Computed values

According to TASK, Np2 Rh2 Sn1 (P4/mbm) (+2% uniaxial strain along [001]) has a total magnetic moment per atom of 1.50 μB/atom.